Simulation summary

Crystal & Symmetry & System & Functional & Remark & Result \\
\hline
C40 TiSi₂ & - & - & DFT-r2SCAN & - & weighted surface energy of the Wulff shape 1.65 J/m²; flatness of the Wulff construction 1; elongation ratio of the Wulff shape 1.09; Wadell sphericity of the Wulff polyhedron 0.93; E_form (5 nm NP) -0.324 eV atom⁻¹ \\
ScPt5Bi2 & I4/mmm & - & DFT-r2SCAN & - & weighted surface energy of the Wulff shape 0.29 J/m²; surface area fraction of the dominant form on the equilibrium crystal shape 86 %; flatness of the Wulff construction 10.57; elongation ratio of the Wulff shape 1; Wadell sphericity of the Wulff polyhedron 0.43 \\
Bi₂TeS₂ & Pnma, no. 62 & - & r2SCAN+D4 & - & weighted surface energy of the Wulff shape 0.33 J/m²; surface area fraction of the dominant form on the equilibrium crystal shape 39 %; flatness of the Wulff construction 1.52; elongation ratio of the Wulff shape 1.02; Wadell sphericity of the Wulff polyhedron 0.89; E_form (5 nm NP) -0.267 eV atom⁻¹ \\
Bi₃Ga₅O₁₂ & Ia-3d, no. 230 & - & DFT-r2SCAN & with most of the surface rearranged & weighted surface energy of the Wulff shape 1.06 J/m²; flatness of the Wulff construction 1; elongation ratio of the Wulff shape 1; Wadell sphericity of the Wulff polyhedron 0.97; E_form (5 nm NP) -1.680 eV atom⁻¹ \\
Na3Cu26 & P4/mmm & - & DFT-r2SCAN & - & weighted surface energy of the Wulff shape 0.52 J/m²; surface area fraction of the dominant form on the equilibrium crystal shape 73 %; flatness of the Wulff construction 5.14; elongation ratio of the Wulff shape 1; Wadell sphericity of the Wulff polyhedron 0.61; E_form (5 nm NP) 0.135 eV atom⁻¹ \\
CsZr₆O₆N₃ & P-31m, no. 162 & - & DFT-r2SCAN & - & weighted surface energy of the Wulff shape 0.48 J/m²; surface area fraction of the dominant form on the equilibrium crystal shape 64 %; flatness of the Wulff construction 3.96; elongation ratio of the Wulff shape 1; Wadell sphericity of the Wulff polyhedron 0.66; E_form (5 nm NP) -2.627 eV atom⁻¹ \\
CsMg₅H₁₁ & P2₁, no. 4 & - & r2SCAN+rVV10 & - & weighted surface energy of the Wulff shape 0.27 J/m²; surface area fraction of the dominant form on the equilibrium crystal shape 61 %; flatness of the Wulff construction 2.89 \\
Pb₂MoO₅ & C2/m, no. 12 & - & DFT-r2SCAN & - & weighted surface energy of the Wulff shape 0.30 J/m²; surface area fraction of the dominant form on the equilibrium crystal shape 54 %; flatness of the Wulff construction 1.31; elongation ratio of the Wulff shape 1.24; Wadell sphericity of the Wulff polyhedron 0.88; E_form (5 nm NP) -1.752 eV atom⁻¹ \\
BaYPt4 & F-43m & face: (1 0 0) & DFT-r2SCAN & with most of the surface rearranged & weighted surface energy of the Wulff shape 0.91 J/m²; flatness of the Wulff construction 1; elongation ratio of the Wulff shape 1; E_form (5 nm NP) -0.761 eV atom⁻¹ \\
GeS2 & Fd-3m & - & r2SCAN+rVV10 & - & weighted surface energy of the Wulff shape 0.32 J/m²; flatness of the Wulff construction 1; elongation ratio of the Wulff shape 1; Wadell sphericity of the Wulff polyhedron 0.91; E_form (5 nm NP) -0.223 eV atom⁻¹ \\
W₁₇InAs₂ & P4/mmm, no. 123 & - & DFT-r2SCAN & - & weighted surface energy of the Wulff shape 0.71 J/m²; surface area fraction of the dominant form on the equilibrium crystal shape 82 %; flatness of the Wulff construction 8.98; elongation ratio of the Wulff shape 1; Wadell sphericity of the Wulff polyhedron 0.46 \\
Hf₂Si₂SbSe & P4/nmm, no. 129 & - & DFT-r2SCAN & - & weighted surface energy of the Wulff shape 0.57 J/m²; surface area fraction of the dominant form on the equilibrium crystal shape 70 %; flatness of the Wulff construction 4.69; elongation ratio of the Wulff shape 1; Wadell sphericity of the Wulff polyhedron 0.64; E_form (5 nm NP) -0.679 eV atom⁻¹ \\
Na₄UO₅ & I4/m, no. 87 & face: (0 0 1) & DFT-r2SCAN & - & weighted surface energy of the Wulff shape 0.50 J/m²; surface area fraction of the dominant form on the equilibrium crystal shape 72 %; flatness of the Wulff construction 1; elongation ratio of the Wulff shape 1.28; Wadell sphericity of the Wulff polyhedron 0.80; E_form (5 nm NP) -2.468 eV atom⁻¹ \\
SrRuO3 & Cmcm & - & DFT-r2SCAN & - & weighted surface energy of the Wulff shape 1.22 J/m²; surface area fraction of the dominant form on the equilibrium crystal shape 39 %; flatness of the Wulff construction 1.01; elongation ratio of the Wulff shape 1.1; Wadell sphericity of the Wulff polyhedron 0.93; E_form (5 nm NP) -1.899 eV atom⁻¹ \\
Sr₄Au₇ & R-3m, no. 166 & - & r2SCAN+rVV10 & - & weighted surface energy of the Wulff shape 0.79 J/m²; surface area fraction of the dominant form on the equilibrium crystal shape 41 %; flatness of the Wulff construction 1.32; elongation ratio of the Wulff shape 1; Wadell sphericity of the Wulff polyhedron 0.94; E_form (5 nm NP) -0.560 eV atom⁻¹ \\
Sc₃ZrC₂NHF & R3m, no. 160 & - & DFT-r2SCAN & - & weighted surface energy of the Wulff shape 0.55 J/m²; surface area fraction of the dominant form on the equilibrium crystal shape 72 %; flatness of the Wulff construction 5.49; elongation ratio of the Wulff shape 1; Wadell sphericity of the Wulff polyhedron 0.56; E_form (5 nm NP) -1.531 eV atom⁻¹ \\
calcite-type FeBO₃ & - & - & r2SCAN+U & - & weighted surface energy of the Wulff shape 0.94 J/m²; surface area fraction of the dominant form on the equilibrium crystal shape 73 %; flatness of the Wulff construction 1.34; elongation ratio of the Wulff shape 1; Wadell sphericity of the Wulff polyhedron 0.88; E_form (5 nm NP) -2.123 eV atom⁻¹ \\
Ba₃MgZn₂O₆ & P3₁12, no. 151 & - & DFT-r2SCAN & with most of the surface rearranged & weighted surface energy of the Wulff shape 0.95 J/m²; surface area fraction of the dominant form on the equilibrium crystal shape 58 %; flatness of the Wulff construction 1.03; elongation ratio of the Wulff shape 1; Wadell sphericity of the Wulff polyhedron 0.95; E_form (5 nm NP) -2.321 eV atom⁻¹ \\
Pa₂GeO₆ & P-1, no. 2 & - & DFT-r2SCAN & - & weighted surface energy of the Wulff shape 0.20 J/m²; surface area fraction of the dominant form on the equilibrium crystal shape 82 %; flatness of the Wulff construction 8.11; elongation ratio of the Wulff shape 1.12; Wadell sphericity of the Wulff polyhedron 0.47 \\
FrGaTe₂ & I4/mcm, no. 140 & - & r2SCAN+rVV10 & - & weighted surface energy of the Wulff shape 0.25 J/m²; flatness of the Wulff construction 1; elongation ratio of the Wulff shape 1.14; Wadell sphericity of the Wulff polyhedron 0.95; E_form (5 nm NP) -0.736 eV atom⁻¹ \\
TlGaO₂ & I-42d, no. 122 & face: (0 0 1) & r2SCAN+rVV10 & - & weighted surface energy of the Wulff shape 0.82 J/m²; surface area fraction of the dominant form on the equilibrium crystal shape 82 %; flatness of the Wulff construction 1; elongation ratio of the Wulff shape 1.01; Wadell sphericity of the Wulff polyhedron 0.90; E_form (5 nm NP) -1.471 eV atom⁻¹ \\
NaCaMgZrCo₃Si₃ & P4/nmm, no. 129 & - & r2SCAN+rVV10 & - & weighted surface energy of the Wulff shape 0.64 J/m²; surface area fraction of the dominant form on the equilibrium crystal shape 75 %; flatness of the Wulff construction 5.76; elongation ratio of the Wulff shape 1; Wadell sphericity of the Wulff polyhedron 0.58; E_form (5 nm NP) -0.357 eV atom⁻¹ \\
MoS₂ & C2/m, no. 12 & - & r2SCAN+D4 & - & weighted surface energy of the Wulff shape 0.35 J/m²; surface area fraction of the dominant form on the equilibrium crystal shape 58 %; flatness of the Wulff construction 2.91; elongation ratio of the Wulff shape 1.26; Wadell sphericity of the Wulff polyhedron 0.73; E_form (5 nm NP) -0.749 eV atom⁻¹ \\
Y₄Mg₃S₉ & I4₁/amd, no. 141 & face: (0 0 1) & DFT-r2SCAN & - & weighted surface energy of the Wulff shape 0.62 J/m²; surface area fraction of the dominant form on the equilibrium crystal shape 47 %; flatness of the Wulff construction 1.01; elongation ratio of the Wulff shape 1; Wadell sphericity of the Wulff polyhedron 0.92; E_form (5 nm NP) -1.958 eV atom⁻¹ \\
LiNbW3S8 & P63/mmc & face: (0 0 1) & DFT-r2SCAN & - & weighted surface energy of the Wulff shape 0.42 J/m²; flatness of the Wulff construction 6.28; elongation ratio of the Wulff shape 1; Wadell sphericity of the Wulff polyhedron 0.56; E_form (5 nm NP) -0.983 eV atom⁻¹ \\
Ni6InTe2 & I4mm & - & DFT-r2SCAN & - & weighted surface energy of the Wulff shape 0.67 J/m²; surface area fraction of the dominant form on the equilibrium crystal shape 60 %; flatness of the Wulff construction 3.3; elongation ratio of the Wulff shape 1; Wadell sphericity of the Wulff polyhedron 0.74; E_form (5 nm NP) -0.010 eV atom⁻¹ \\
NaZn3GaSe5 & P212121 & - & r2SCAN+rVV10 & - & weighted surface energy of the Wulff shape 0.53 J/m²; surface area fraction of the dominant form on the equilibrium crystal shape 29 %; flatness of the Wulff construction 1.08; elongation ratio of the Wulff shape 1.03; Wadell sphericity of the Wulff polyhedron 0.94; E_form (5 nm NP) -0.768 eV atom⁻¹ \\
KHf₂GeTe₂ & P6₃/mmc, no. 194 & face: (0 0 1) & r2SCAN+rVV10 & - & weighted surface energy of the Wulff shape 0.75 J/m²; surface area fraction of the dominant form on the equilibrium crystal shape 48 %; flatness of the Wulff construction 1.34; elongation ratio of the Wulff shape 1; Wadell sphericity of the Wulff polyhedron 0.90; E_form (5 nm NP) -0.827 eV atom⁻¹ \\
NaLaTe₂ & R-3m, no. 166 & - & r2SCAN+rVV10 & - & weighted surface energy of the Wulff shape 0.43 J/m²; flatness of the Wulff construction 1.28; elongation ratio of the Wulff shape 1; Wadell sphericity of the Wulff polyhedron 0.84; E_form (5 nm NP) -1.514 eV atom⁻¹ \\
RbY₃Te₈ & P2₁/c, no. 14 & - & r2SCAN+rVV10 & - & weighted surface energy of the Wulff shape 0.41 J/m²; surface area fraction of the dominant form on the equilibrium crystal shape 42 %; flatness of the Wulff construction 1.82; elongation ratio of the Wulff shape 1; Wadell sphericity of the Wulff polyhedron 0.87; E_form (5 nm NP) -1.157 eV atom⁻¹ \\
GaZrTaO₆ & P321, no. 150 & - & DFT-r2SCAN & - & weighted surface energy of the Wulff shape 1.40 J/m²; flatness of the Wulff construction 1; elongation ratio of the Wulff shape 1.18; Wadell sphericity of the Wulff polyhedron 0.96; E_form (5 nm NP) -2.875 eV atom⁻¹ \\
Ta₂SbO₆F₃ & I222, no. 23 & - & DFT-r2SCAN & - & weighted surface energy of the Wulff shape 0.43 J/m²; surface area fraction of the dominant form on the equilibrium crystal shape 54 %; flatness of the Wulff construction 1.05; elongation ratio of the Wulff shape 3.39; Wadell sphericity of the Wulff polyhedron 0.76; E_form (5 nm NP) -2.672 eV atom⁻¹ \\